First-principles data

| crystal | space group | system | functional | remark | E_f [eV per atom] |
|---|---|---|---|---|---|
| HfZrCN | R3m, no. 160 | - | SCAN | doubtful: it includes the strain energy of another functional's geometry | -1.6 |
| TaNbAl6 | Cmmm | - | MACE-MPA-0 (machine-learned potential) | - | -0.4 |
| L10-ordered MnGa | - | - | PBEsol | doubtful: it includes the strain energy of another functional's geometry | -0.1 |
| magnesium zinc oxide Mg3Zn2O5 | Immm, no. 71 | - | PBEsol | - | -2.2 |
| hafnium tantalum nitride HfTaN | Pm, no. 6 | Pm order with 42% unlike pairs | LAK | doubtful: it includes the strain energy of another functional's geometry | -1.1 |
| Ti2MoN3 | I4/mmm | - | PET-MAD-S 1.6 (machine-learned potential) | - | -1.4 |
| rubidium potassium selenide RbKSe3 | Cmc21, no. 36 | - | PBEsol | - | -0.8 |
| barium lead zirconium oxide BaPbZr2O6 | Cmcm, no. 63 | - | PBEsol | doubtful: it includes the strain energy of another functional's geometry | -2.9 |